First-principles data

A freestanding sheet of HgSbSe2S was studied in PET-OMat-S (machine-learned potential), where its E_mix (reference: HgSbS3 and HgSbSe3 sheets of the same type) equals 2.272 meV atom⁻¹.